First-principles data

Co3Mg on amorphous HfO2; r²SCAN (remark: a learned potential made the glass; this method failed a lab check: effective work function on HfO₂); WF_eff 3.556 eV
Mn3Ta on amorphous ZrO2; r²SCAN (remark: a learned potential made the glass; this method failed a lab check: effective work function on HfO₂); WF_eff 4.143 eV
crystalline Nb3Hf/amorphous ZrO2 gate stack, with 7 O/nm² at the interface; r²SCAN (remark: a learned potential made the glass; this method failed its lab check); WF_eff 3.739 eV
W3Ta on amorphous HfO2; r²SCAN (remark: a learned potential made the glass; this method failed a lab check: effective work function on HfO₂); WF_eff 3.810 eV
crystalline Mo3YN4/amorphous ZrO2 gate stack; r²SCAN (remark: a learned potential made the glass; this method failed its lab check); WF_eff 3.671 eV
largely disordered MoTl/amorphous HfSiO4 gate stack, with 2 O/nm² at the interface; r²SCAN (remark: a learned potential made the glass; this method failed its lab check); WF_eff 4.556 eV
crystalline MoYN2 on amorphous HfO2 with 7 O/nm² between them; r²SCAN (remark: a learned potential made the glass; this method failed its lab check); WF_eff 4.539 eV
Fe3Ni/amorphous Al2O3 gate stack; r²SCAN (remark: a learned potential made the glass; this method failed a lab check: effective work function on HfO₂); WF_eff 4.399 eV
crystalline HfZrN2 on amorphous Al2O3; r²SCAN (remark: a learned potential made the glass; this method failed its lab check); WF_eff 4.710 eV
AlIn/amorphous ZrO2 gate stack; r²SCAN (remark: a learned potential made the glass; this method failed a lab check: effective work function on HfO₂); WF_eff 3.670 eV
largely disordered RuSr on amorphous Al2O3 with 7 O/nm² between them; r²SCAN (remark: a learned potential made the glass; this method failed its lab check); WF_eff 3.247 eV
crystalline W3AlN4/amorphous Al2O3 gate stack; r²SCAN (remark: a learned potential made the glass; this method failed its lab check); WF_eff 4.007 eV
Cr3Nb/amorphous Al2O3 gate stack; r²SCAN (remark: a learned potential made the glass; this method failed a lab check: effective work function on HfO₂); WF_eff 3.978 eV
crystalline ScTiN2/amorphous HfO2 gate stack, with 2 O/nm² at the interface; r²SCAN (remark: a learned potential made the glass; this method failed its lab check); WF_eff 4.332 eV
crystalline Zr3NbC4/amorphous Al2O3 gate stack, with 4.5 O/nm² at the interface; r²SCAN (remark: a learned potential made the glass; this method failed its lab check); WF_eff 3.726 eV
crystalline Zr/amorphous HfSiO4 gate stack; r²SCAN (remark: a learned potential made the glass; this method failed its lab check); WF_eff 3.813 eV
largely disordered LuTc/amorphous HfO2 gate stack, with 2 O/nm² at the interface; r²SCAN (remark: a learned potential made the glass; this method failed its lab check); WF_eff 3.552 eV
crystalline Ti3MoN4 on amorphous ZrO2; r²SCAN (remark: a learned potential made the glass; this method failed its lab check); WF_eff 3.652 eV
Hf3Pt/amorphous HfO2 gate stack; r²SCAN (remark: a learned potential made the glass; this method failed a lab check: effective work function on HfO₂); WF_eff 3.399 eV
Mg3Ni/amorphous SiO2 gate stack; r²SCAN (remark: a learned potential made the glass); WF_eff 3.465 eV; work function of the separated electrode 3.358 eV
crystalline Zr3Hf/amorphous Al2O3 gate stack; r²SCAN (remark: a learned potential made the glass; this method failed its lab check); WF_eff 3.562 eV
crystalline ScVN2 on amorphous HfO2; r²SCAN (remark: a learned potential made the glass; this method failed its lab check); WF_eff 3.841 eV
crystalline NbTi/amorphous ZrO2 gate stack; r²SCAN (remark: a learned potential made the glass; this method failed its lab check); WF_eff 3.525 eV
crystalline Nb/amorphous ZrO2 gate stack, with 7 O/nm² at the interface; r²SCAN (remark: a learned potential made the glass; this method failed its lab check); WF_eff 3.871 eV
Co3Ir/amorphous SiO2 gate stack; r²SCAN (remark: a learned potential made the glass); WF_eff 4.346 eV; work function of the separated electrode 4.448 eV; work of separation with slabs frozen at the interface geometry 0.976 J/m2
largely disordered BaRu/amorphous ZrO2 gate stack, with 7 O/nm² at the interface; r²SCAN (remark: a learned potential made the glass; this method failed its lab check); WF_eff 3.477 eV
Au3Ni/amorphous ZrO2 gate stack; r²SCAN (remark: a learned potential made the glass; this method failed a lab check: effective work function on HfO₂); WF_eff 4.793 eV
crystalline TiWN2/amorphous ZrO2 gate stack, with 2 O/nm² at the interface; r²SCAN (remark: a learned potential made the glass; this method failed its lab check); WF_eff 4.184 eV
NbRu/amorphous Al2O3 gate stack; r²SCAN (remark: a learned potential made the glass; this method failed a lab check: effective work function on HfO₂); WF_eff 4.091 eV
crystalline Tc3Ni/amorphous Al2O3 gate stack, with 7 O/nm² at the interface; r²SCAN (remark: a learned potential made the glass; this method failed its lab check); WF_eff 5.422 eV
Pt3Re on amorphous ZrO2; r²SCAN (remark: a learned potential made the glass; this method failed a lab check: effective work function on HfO₂); WF_eff 4.857 eV
largely disordered La3Ir on amorphous Al2O3 with 2 O/nm² between them; r²SCAN (remark: a learned potential made the glass; this method failed its lab check); WF_eff 3.060 eV